Simulation summary

Fe8B3C (P422) by GGA-PBEsol => density 7.960 g/cm³, mean distance to the nearest neighbour 2.097 Å, lattice constant a 4.946 Å, lattice constant c 4.188 Å, mean distance from the Fe site to its 4 nearest neighbours 2.119 Å
HfZrCu intermetallic (I4mm) by r²SCAN => density 9.743 g/cm³, mean distance to the nearest neighbour 2.825 Å, lattice constant a 3.183 Å, lattice constant c 11.21 Å, mean distance from the Zr site to its 13 nearest neighbours 3.094 Å
PbHgBe2Te4 (P3m1) by r²SCAN => density 6.419 g/cm³, mean distance to the nearest neighbour 2.639 Å, lattice constant a 4.191 Å, lattice constant c 15.92 Å, mean distance from the Pb site to its 4 nearest neighbours 3.132 Å
zirconium vanadium phosphide Zr3VP4 (P3m1) by GGA-PBEsol => density 5.513 g/cm³, mean distance to the nearest neighbour 2.513 Å, lattice constant a 3.601 Å, lattice constant c 12.03 Å, mean distance from the Zr site to its 6 nearest neighbours 2.614 Å
calcium vanadium manganese phosphide CaVMnP2 (I-4m2) by GGA-PBEsol => density 4.516 g/cm³, mean distance to the nearest neighbour 2.460 Å, lattice constant a 3.818 Å, lattice constant c 10.49 Å, mean distance from the V site to its 4 nearest neighbours 2.327 Å
Ag2BrCl (Cmmm) by GGA-PBEsol => density 4.838 g/cm³, mean distance to the nearest neighbour 2.564 Å, lattice constant a 9.898 Å, lattice constant b 10.58 Å, lattice constant c 4.343 Å, mean distance from Cl to its 4 nearest neighbours 2.561 Å
MgZrPtAg intermetallic (F-43m) by r²SCAN => density 9.674 g/cm³, mean distance to the nearest neighbour 2.857 Å, lattice constant a 6.599 Å, mean distance from the Pt site to its 8 nearest neighbours 2.857 Å
SrGaB2S5O (P1) by r²SCAN => density 3.087 g/cm³, mean distance to the nearest neighbour 1.804 Å, lattice constant a 5.469 Å, lattice constant b 5.536 Å, lattice constant c 7.288 Å, mean distance from O to its nearest neighbour 1.337 Å
WNi2 intermetallic (Immm) by r²SCAN => density 13.77 g/cm³, mean distance to the nearest neighbour 2.531 Å, lattice constant a 2.632 Å, lattice constant b 3.606 Å, lattice constant c 7.653 Å, mean distance from the W site to its 12 nearest neighbours 2.581 Å
MgGaAlS2Te2 (P1) by r²SCAN => density 3.809 g/cm³, mean distance to the nearest neighbour 2.404 Å, lattice constant a 5.806 Å, lattice constant b 5.995 Å, lattice constant c 6.744 Å, mean distance from S to its 3 nearest neighbours 2.356 Å
NbMn4Mg intermetallic (F-43m) by r²SCAN => density 5.539 g/cm³, mean distance to the nearest neighbour 2.736 Å, lattice constant a 7.393 Å, mean distance from the Mg site to its 16 nearest neighbours 3.103 Å
Sr2Ag6Al3Ga intermetallic (P-6m2) by r²SCAN => density 6.512 g/cm³, mean distance to the nearest neighbour 2.813 Å, lattice constant a 5.789 Å, lattice constant c 8.551 Å, mean distance from Ga to its 6 nearest neighbours 2.723 Å, mean distance from Al to its 6 nearest neighbours 2.710 Å
titanium yttrium sulfide Ti2YS (R3m) by r²SCAN => density 4.403 g/cm³, mean distance to the nearest neighbour 2.595 Å, lattice constant a 3.470 Å, lattice constant c 23.51 Å, mean distance from the Y site to its 13 nearest neighbours 3.433 Å
tantalum zinc carbide Ta2ZnC (R3m) by r²SCAN => density 12.80 g/cm³, mean distance to the nearest neighbour 2.332 Å, lattice constant a 3.089 Å, lattice constant c 20.68 Å, mean distance from the Zn site to its 12 nearest neighbours 2.967 Å
Ta4Ni3 (P6/mmm) by r²SCAN => density 14.67 g/cm³, mean distance to the nearest neighbour 2.546 Å, lattice constant a 4.863 Å, lattice constant c 4.974 Å, mean distance from Ni to its 4 nearest neighbours 2.432 Å
CsLaO2 (P63/mmc) by r²SCAN => density 5.962 g/cm³, mean distance to the nearest neighbour 2.640 Å, lattice constant a 3.769 Å, lattice constant c 13.76 Å, mean distance from the Cs site to its 6 nearest neighbours 3.138 Å